{"compound": "ZnTe", "space_group": "F-43m, no. 216", "system": "S_Te substitutional defect at a 30° Shockley partial with Zn core, Burgers vector 1/6⟨112⟩, line along ⟨110⟩, glide plane (111), core structure: glide set, unreconstructed, one defect per 17.3 Å of line", "method": "HSE06 on r2SCAN geometries", "remark": "the same calculation in r2SCAN missed its lab check in Si", "binding energy to the dislocation in charge state 0 (positive = attractive) [eV]": 0.20}
{"compound": "reaction Ru(cymene)(tmm)* → Ru(cymene)* + tmm* on Ru(0001) precovered with 7.5 CO per nm²", "system": "1.59 nm² cell, cymene: p-cymene, tmm: trimethylenemethane", "method": "harmonic transition-state theory on rev-vdW-DF2", "remark": "this method missed its lab check on clean surfaces' barriers; the path may rise further; any barrier to entering the layer is left out; only an estimate, as no saddle converged; may be too fast, as any rise to the separated fragments isn't counted", "base-10 logarithm of the reaction probability per incident gas molecule at 300 °C, if not blocked by the layer": 0.0}
{"compound": "gas-phase dissociative electron attachment e⁻ + SiF3(iPr-amd) → SiF3 + iPr-amd⁻", "system": "iPr-amd: N,N'-diisopropylacetamidinato", "method": "ωB97M-V//ωB97X-D3(BJ)", "remark": "not checked against measurements", "0 K thermochemical limit for the reaction [eV]": 2.97}
{"compound": "hydrolytic cleavage by H3O⁺(aq) of the Ge–O bond in GeH3-OH", "system": "explicit solvation by 3 further H2O, 1 mol dm⁻³ etchant, by an associative mechanism", "method": "PBE0-D3(BJ)/SMD//B3LYP-D4", "remark": "this method missed its lab check; the change with temperature is unreliable", "decadic logarithm of the Eyring–Polanyi rate per bond in s⁻¹ at 80 °C with etchant at 1 mol dm⁻³": 6.8, "decadic logarithm of the Eyring–Polanyi rate per bond in s⁻¹ at 160 °C with etchant at 1 mol dm⁻³": 6.5}
{"compound": "Tl-substituted 3C-SiC (F-43m, 1.56% of the C sublattice, dopant concentration 7.6×10²⁰ cm⁻³)", "system": "periodic charge-neutral doping, pristine r2SCAN lattice constants, SOC not included", "method": "LAK on r2SCAN geometries", "remark": "not checked against measurements", "majority-spin VB edge shift (doped − undoped), lowest split level [eV]": -0.116, "spectral wt. (lowest VB-edge sublevel, maj. spin) [%]": 88, "shift due to doping of the second-lowest majority-spin level arising from the splitting of the valence band maximum (VBM) [eV]": 1.707, "spectral weight of the next-to-lowest majority-spin level formed by the splitting of the top of the valence band [%]": 8}
{"compound": "polar orthorhombic (Pca21) ZrO2 with La on 6.25% of the cation sites and compensating vacancies on 1.56% of the O sites", "system": "(111) film, -1% biaxial strain, Zr30La2O63 SQS cell, homogeneous polarization switching with polar and spacer layers interchanged", "method": "r2SCAN+rVV10", "remark": "this method missed its lab check; real films switch at far lower fields", "forward intrinsic coercive field (maximum-slope estimate from the switching path) [MV/cm]": 6.3, "intrinsic switching field from the maximum slope of the energy path, backward [MV/cm]": 3.1}
{"compound": "a 6-atom Mg cluster on Pt(111)", "system": "lowest form found, unreacted with the surface", "method": "PBEsol", "remark": "the same calculation in r2SCAN+rVV10 missed its lab check; a larger cell may hold a lower, longer shape", "Eb/n relative to isolated adatoms (positive = attractive) [eV]": -0.29, "energy required to detach a single atom from the cluster onto the bare surface as an isolated adatom [eV]": -0.43, "formation energy per metal atom (reference: bulk metal) [eV]": -1.26, "E_bind per atom, free-atom reference (positive = stable) [eV]": 2.97, "fragmentation energy into adsorbed clusters of 4 and 2 atoms [eV]": -0.56, "fragmentation energy into adsorbed clusters of 3 and 3 atoms [eV]": -0.74}
{"compound": "vacancy-compensated Ca-doped HfO2 in the antipolar Pbca structure, 6.25% Ca on cation sites, 3.12% V_O on O sites", "system": "epitaxially strained to the (001) plane of the polar phase at +2% biaxial strain, in its own lowest-energy orientation, single Hf30Ca2O62 SQS", "method": "r2SCAN+rVV10", "mean Ca charge state from Bader partitioning, positive for electron loss [e]": 1.59, "mean Hf charge state from Bader partitioning, positive for electron loss [e]": 2.72, "mean O charge state from Bader partitioning, positive for electron loss [e]": -1.37}
{"compound": "TiN(111), with a full layer of F in the places of the next N", "system": "recoil ejection of N from the surface, N atom 2.45 Å below the topmost atom, with 6 N-Ti bonds to the surface, 17.59 eV recoil along the outward surface normal, 0.93 nm² cell, 0 K, single trajectory", "method": "r2SCAN molecular dynamics", "ΔPE at 3.53 fs [eV]": 2.05, "ΔPE at 7.41 fs [eV]": 5.13, "ΔPE at 11.01 fs [eV]": 6.58, "ΔPE at 15.86 fs [eV]": 8.16, "ΔPE at 21.78 fs [eV]": 8.58, "ΔPE at 27.89 fs [eV]": 9.36}
{"compound": "bare cubic zinc-blende ZnS(110)", "system": "etch step Br2(g) → Br (on 1 S) + Br (on 2 Zn) (Br2 breaking its Br-Br bond), lateral cell area of 1.22 nm²", "method": "HSE06-D3(BJ)//r2SCAN+rVV10", "remark": "not checked against measurements", "E_ads of the reactant prior to reaction (more negative = stronger binding) [eV]": -0.85, "reaction energy from the separated reactants to the product [eV]": -0.58}
{"compound": "fluorinated monoclinic HfO2(001), with 7.6 bridging F per nm²", "system": "surface Hf atom (bonded to 4 O and 2 F, and to Br of the adsorbate; 0.9 Å below the adsorbate-free surface's top heavy atom) beside reacted HBr (split into Br (on Hf) and H (on O)), coverage 0.95 per nm²", "method": "r2SCAN+rVV10", "remark": "one of several forms of this termination; the surface is metastable, as it has a lower form; other products may be lower", "smallest bonded Hf–O distance [angstrom]": 2.03, "distance from Hf to its farthest bonded O neighbor [angstrom]": 2.29, "smallest bonded Hf–F distance [angstrom]": 2.08, "distance from Hf to its farthest bonded F neighbor [angstrom]": 2.10, "distance from surface Hf to the bonded Br atom of the adsorbate [angstrom]": 2.62}
{"compound": "zinc-blende SiGe", "space_group": "F-43m", "system": "interstitial Mn, an ordered alloy, charge +2, spin 5/2, about Td symmetry, nucleus: Mn with 4 Si at 2.51 to 2.52 Å and 6 Ge at 2.83 Å, part of the defect and with the most spin", "method": "r2SCAN on HSE06 geometries", "remark": "not checked against measurements", "CQ(⁵⁵Mn) [MHz]": 0.00}
{"compound": "α-cristobalite SiO2(101) surface with 4.9 single silanol groups per nm²", "system": "adsorbed product of the step O-SbCl2* + Se(SiMe3)2 → O-SbCl(Se(SiMe3))* + SiMe3Cl (earlier: SbCl3 binds at O-H and loses Cl as HCl), θ = 0.61 nm⁻²", "method": "r2SCAN on r2SCAN+rVV10 geometries", "remark": "the product may have lower forms", "adsorbate-induced VL shift vs. the surface before adsorption [eV]": -0.16}
{"compound": "clean Mo(100) surface after addition of 7.6 F/nm²", "system": "recoil ejection of MoF from the surface, single trajectory, E_recoil = 8.575 eV, whole-group kick of MoF (shared ligands counted) outward along the normal, 9 Mo-Mo + 1 Mo-F + 1 F-Mo anchoring bonds, Mo depth 1.52 Å below the highest atom, 0.79 nm² cell at 0 K", "method": "r2SCAN molecular dynamics", "MoF center-of-mass kinetic energy along the surface normal at 165.95 fs [eV]": 1.13, "MoF center-of-mass kinetic energy along the surface normal at 201.91 fs [eV]": 0.88, "MoF center-of-mass kinetic energy along the surface normal at 244.41 fs [eV]": 0.75}
{"compound": "AlN", "system": "Ti_Al-Ca_Al associate, charge -1, spin 1/2, about Cs symmetry, nucleus: Ti with 4 N at 1.90 to 2.05 Å, part of the defect and with the most spin", "method": "DD-PBE0 on HSE06 geometries", "remark": "transition-metal guests' couplings missed their lab check; much of the isotropic part may be the PAW potential's error; the orbital term is left out, and may be large", "isotropic part of the ⁴⁷Ti hyperfine tensor [MHz]": 36.3}
{"compound": "second transition state in the aqueous oxidation of the Si-Si bond of Si(SiH3)F2-SiH3 (a cluster model of silicon) by HO2⁻", "system": "1 further explicit water, etchant at 1 mol/L, multistep oxidation; at this point: Si-O forms and Si-O breaks", "method": "ωB97M-V/SMD//B3LYP-D4", "Si–Si(leaving group) Wiberg bond index": 0.93, "IAO atomic charge at the Si centre [e]": 1.14, "partial charge on the leaving silicon from intrinsic atomic orbital analysis [e]": 0.38}
{"compound": "gaseous Hf(NH2)2", "system": "name: diamidohafnium", "method": "G0W0@ωB97X-D3(BJ)//ωB97X-D3(BJ)", "remark": "not checked against measurements; the spin-orbit correction may lower a closed shell slightly too much", "EB of occupied level 1 (numbered from the HOMO, degenerate levels grouped) [eV]": 6.4, "EB of occupied level 2 (numbered from the HOMO, degenerate levels grouped) [eV]": 9.8, "EB of occupied level 3 (numbered from the HOMO, degenerate levels grouped) [eV]": 10.2, "EB of occupied level 4 (numbered from the HOMO, degenerate levels grouped) [eV]": 12.7, "EB of occupied level 5 (numbered from the HOMO, degenerate levels grouped) [eV]": 13.7, "EB of occupied level 6 (numbered from the HOMO, degenerate levels grouped) [eV]": 16.3}
{"compound": "amorphous In-Ga-Zn oxide (In:Ga:Zn = 3:2:1)", "system": "In atom (bonded to 6 O; 3.85 Å from the defect) at an O vacancy (charge 0; the missing O was bonded to 1 Ga and 3 Zn; nearest metals Zn at 1.6 Å, Ga at 1.7 Å, Zn at 2.3 Å, Zn at 2.5 Å and In at 3.2 Å)", "method": "r2SCAN", "remark": "not checked against measurements; a learned potential made the glass; with the core hole its sign may differ", "initial-state contribution to the In 1s binding energy shift from the average over In atoms in the defect-free film [eV]": 0.14, "In 1s binding energy shift in the initial-state approximation, relative to the same atom without the defect [eV]": 0.12}
{"compound": "amorphous InGaZnO_x (In/Ga/Zn molar ratio 2/3/1)", "system": "O atom (bonded to 1 In and 2 Ga; 2.82 Å from the defect) at an O vacancy with one H 4.2 Å away (charge -1; as H on metal; the missing O was bonded to 2 In and 2 Ga; the metals nearest to the vacant site are In at 1.6 Å, Zn at 1.8 Å, Ga at 1.9 Å, Ga at 3.1 Å and Ga at 3.6 Å)", "method": "HSE06 on r2SCAN geometries", "remark": "such values missed their lab check; a learned potential made the glass; it may ionize in a larger cell; metals trap two of the electrons, and in HSE06 such forms are almost never as stable as charge +1", "¹⁷O C_Q [MHz]": 5.15}
{"compound": "3C polytype of SiC (F-43m) with cadmium substituting for 3.12% of the carbon at a dopant density of 1.5×10²¹ cm⁻³", "system": "periodic charge-neutral doping, pristine r2SCAN lattice constants, SOC not included", "method": "r2SCAN", "remark": "not checked against measurements", "calculated host bandgap before doping [eV]": 1.720}
{"compound": "reaction Mo(NH2)Cp2* → Mo(NH2)(Cp)* + (Cp)* on Mo/N-terminated β-Mo2N(001)", "method": "harmonic transition-state theory on rev-vdW-DF2", "remark": "this method missed its lab check on barriers; an adsorbate's ring lies on the surface, and has nearly left its metal", "200 °C forward rate constant, log10(k/s⁻¹)": 5.4, "300 °C forward rate constant, log10(k/s⁻¹)": 6.7, "400 °C forward rate constant, log10(k/s⁻¹)": 7.6}
{"compound": "formation of the [Ge(C2H3O2)2(OH)3]⁻ anion by H⁺ release from aqueous [Ge(C2H3O2)(C2H4O2)(OH)3]", "system": "ligand, in any protonation state: acetate", "method": "r2SCAN-D4/SMD//B3LYP-D4 with no outer waters and a literature proton hydration energy", "remark": "the same calculation in ωB97M-V/SMD missed its lab check; the method's mean absolute error on like measurements is 4.0 log units", "dissociation constant (pKa, 25 °C)": 1.9}
{"compound": "GaN", "system": "F_N-Cd_Ga associate, energetically preferred configuration in each charge state", "method": "DD-r2SCAN", "remark": "not checked against measurements", "algebraically smallest eigenvalue of Pij, the elastic dipole tensor, in the -1 charge state with EF at the valence-band edge (positive if the crystal expands) [eV]": 9.1, "elastic dipole tensor, middle principal component, q = -1, EF at VBM, positive if the defect expands the lattice [eV]": 12.7, "most positive principal value of the elastic dipole tensor for charge state -1, Fermi level pinned at the VBM (positive for an expansive defect) [eV]": 24.4}
{"compound": "SiI3N(C(CH3)(NCH3))(CH3)(ads) → Me-amd(ads) + SiI3(ads) on NiSi(010) with Ni/Si termination (axes b < a < c)", "system": "Me-amd: N,N'-dimethylacetamidinate", "method": "harmonic transition-state theory on optB88-vdW//rev-vdW-DF2", "remark": "the same calculation in rev-vdW-DF2 missed its lab check on barriers; the path may rise further; only an estimate, as no saddle converged; further bonds break past the saddle", "log10 of the reactive sticking probability at 300 °C": 0.0}
{"compound": "In diffusion along the Rh(111)/Al-terminated α-Al2O3(0001) coincidence interface", "system": "3:1 heterointerface supercell, azimuthal angle 30°, misfit strain of -2.2% and -2.2% accommodated in Al2O3", "method": "PBEsol", "remark": "the same calculation in r2SCAN missed its lab check; an idealized interface; the cell's two interfaces act on each other across the thin layer", "diffusion activation energy along [-101], including any defect formation [eV]": 1.90, "diffusion activation energy along [1-21], including any defect formation [eV]": 1.90, "activation energy difference relative to bulk diffusion, along the easiest direction [eV]": -1.87, "lowest grain-boundary diffusion activation energy relative to bulk, including the segregation energy [eV]": -2.20}
{"compound": "near-interfacial H_i defect in the SiO₂-on-4H-SiC(11-20) structure", "system": "0.1 Å into the amorphous SiO2 from interface 1, bonded to 1 C at charge +1, bonded to 2 Si at charge -1", "method": "HSE06", "remark": "one site in one model", "net spin moment of the cell at charge 0 [μB]": 1, "d(H–C), shortest bond of the H atom, q = 0 [angstrom]": 1.091, "IAO charge of the H atom, charge state 0 [e]": 0.22, "peak single-atom spin from Hirshfeld population analysis, on Si, in the 0 charge state [μB]": 0.65}
{"compound": "bare Rh(111)", "system": "band of the antisymmetric deformation of CH3 bonded to two Rh (mixed with the umbrella of CH3 bonded to two Rh; the higher in wavenumber of 2 such; one mode per cell) at the reacting site after the step AlMe3 → AlMe2* + Me*, 1.0 nm² cell", "method": "rev-vdW-DF2", "remark": "not checked against measurements; the product may have lower forms", "infrared intensity I⊥ (per cell, field perpendicular to the surface plane) [km/mol]": 0.2}
{"compound": "amorphous In-Ga oxide (In:Ga = 1:5)", "system": "O atom (bonded to 1 In and 2 Ga; 3.81 Å from the defect) at interstitial H (charge -1; as H on metal; nearest metals Ga at 1.5 Å, Ga at 2.2 Å, Ga at 2.6 Å, Ga at 3.2 Å and Ga at 3.3 Å)", "method": "HSE06 on r2SCAN geometries", "remark": "such values missed their lab check; a learned potential made the glass; usually not the lowest form at this charge", "¹⁷O C_Q [MHz]": 4.16}
{"compound": "surface-hydroxylated (0001) α-Al2O3 (areal density of bridging OH = 15.3 nm⁻²)", "system": "surface O atom (bonded to H and 2 Al, and to Al of the adsorbate; donating 2 H bonds to O; 0.1 Å below the adsorbate-free surface's top heavy atom; one of 2 alike) beside the adsorbed product of the step O-AlH2(NEtMe2)* + H2O → O-AlH(OH)(NEtMe2)* + H2 (earlier: AlH3(NEtMe2) binds at O-H and loses H as H2), θ = 0.73 nm⁻²", "method": "HSE06 ΔSCF on r2SCAN+rVV10 geometries", "remark": "its lab check passed, but had no case like this; the product may have lower forms", "O 1s binding energy (referenced to the vacuum level of the adsorbate-free surface, calibrated to one measured line) [eV]": 535.79, "ΔEB(O 1s) relative to the substrate line [eV]": 1.63}
{"compound": "aqueous cleavage of the Si-O bond of SiF-O at a corner of the cube Si8O12, whose other corners bear H (a cluster model of SiO2) by F⁻", "system": "explicit solvation by 3 further H2O, 1 mol dm⁻³ etchant, by an associative mechanism", "method": "ωB97M-V/C-PCM//B3LYP-D4", "remark": "this method missed its lab check; the change with temperature is unreliable", "decadic logarithm of the Eyring–Polanyi rate per bond in s⁻¹ at 80 °C with etchant at 1 mol dm⁻³": 1.7}
{"compound": "Ta2N", "space_group": "P-31m, no. 162", "system": "Mg_i migration", "method": "r2SCAN", "Q_Bader(Mg), lowest-energy state [e]": 1.37, "μ(Mg) in the lowest-energy state [μB]": 0, "ΔV_rel (ground state) [Å³]": 16.2, "minimum Mg-N distance in the ground state [angstrom]": 2.22, "minimum Mg-Ta distance in the ground state [angstrom]": 2.38}
{"compound": "amorphous GaZnO_x (Ga/Zn = 5/1)", "system": "O atom (neighbours Ga at 1.87 Å (which has 4 O), Ga at 1.89 Å (4 O), Ga at 1.91 Å (4 O)), pristine structure from quench run 6, 1 eV line broadening, absolute energy scale set by the measured peak of ZnO", "method": "r2SCAN with half a core hole", "remark": "not checked against measurements; a learned potential made the glass", "O K-edge absorption cross section at the 1st of 2 peaks [Mb]": 1.37, "O K-edge XANES peak height (absolute cross section, 2nd of 2 peaks) [Mb]": 0.67}